Simulation summary

[r2SCAN meta-GGA] VSi2 (P6222), freestanding (0001) thin film (t = 1.05 nm), 5-layer slab at 300 K, current in the [11-20] direction (remark: not checked against measurements; magnetic here, unlike the bulk, perhaps spuriously): G_ball/W (ΔEF = -0.2 eV) = 3.17 G₀/nm, G_ball/W (ΔEF = -0.1 eV) = 3.13 G₀/nm, G_ball/W (ΔEF = +0.1 eV) = 4.13 G₀/nm, G_ball/W (ΔEF = +0.2 eV) = 4.72 G₀/nm